Simulation summary

With PBEsol, we obtain for BaReO3 [P63/mmc] a D(EF) of 0.153 states/eV per atom.
With PBE, we obtain for monoclinic ordered NiGe0.25Si0.75 [Pm] (at 16 GPa) (remark: doubtful) a D(EF) of 0.227 states/eV per atom.
Calculations on TlBPAs [R3m] (-3% biaxial strain in the (11-20) plane) with PBE yield a D(EF) of 0.106 states/eV per atom and a ⟨σ∥⟩ (tension positive) of -4.248 GPa.
Calculations on trigonal TiSSe [P-3m1] with r2SCAN+SOC yield a D(EF) of 0.162 states/eV per atom.
With rVV10, we obtain for Cd4SSe3 [P4/mmm] a D(EF) of 0.182 states/eV per atom.
Calculations on a sheet of NbS2 (niobium sulfide) (in-plane εxx = εyy = +3%) with r²SCAN yield a D(EF) of 1.173 states/eV per atom, a total energy per atom referenced to zero strain of 25.90 meV per atom and a mean in-plane 2D stress (positive = tensile) of 4.136 N/m.
With r²SCAN, we obtain for hexagonal Pd-Ag compound PdAg [P-6m2] (in the unit cell of AuAg) a D(EF) of 0.523 states/eV per atom and a mean magnitude of the group velocity on the Fermi surface of 5.904 10⁵ m/s.
Calculations on hexagonal ordered In0.5Al0.5Sn2As [P-6m2] with vdW-DF2 (remark: doubtful) yield a D(EF) of 0.520 states/eV per atom.
With TPSS, we obtain for orthorhombic AlGaNAs [Pmm2] a D(EF) of 0.174 states/eV per atom and a mean magnitude of the group velocity on the Fermi surface of 4.260 10⁵ m/s.
With r2SCAN+rVV10, we obtain for orthorhombic Sn2PI [Pmc21] ((100) plane strained biaxially by -2.25%, remaining dimensions unchanged) a D(EF) of 0.214 states/eV per atom.
Calculations on SnGe [R-3m] with rev-vdW-DF2 yield a D(EF) of 0.183 states/eV per atom, a shear modulus (VRH average) of 20.04 GPa, an E_Hill of 51.55 GPa, a C11 of 65.21 GPa, a C12 of 28.49 GPa and a C13 of 24.16 GPa.
Calculations on rhombohedral NiMnPtPdCo2Fe2 [R3m] with optB86b-vdW yield a D(EF) of 1.218 states/eV per atom, a near-EF spin polarization of -66.54 % and a largest atomic spin magnetic moment of 3.402 μB.
With LDA+U, we obtain for rhombohedral LuNbC2 (lutetium niobium carbide) [R-3m] a D(EF) of 0.162 states/eV per atom and a mean magnitude of the group velocity on the Fermi surface of 5.220 10⁵ m/s.
With PBE+rVV10L, we obtain for trigonal SnSeTe [P3m1] (at 2 GPa) a D(EF) of 0.513 states/eV per atom and a mean magnitude of the group velocity on the Fermi surface of 6.711 10⁵ m/s.
With PBE, we obtain for V2CO [R-3m] (at 1.5 GPa) a D(EF) of 0.509 states/eV per atom and a mean magnitude of the group velocity on the Fermi surface of 4.258 10⁵ m/s.
With r²SCAN, we obtain for orthorhombic LaPtInSi2 (lanthanum platinum indium silicide) [Pmm2] a D(EF) of 0.345 states/eV per atom.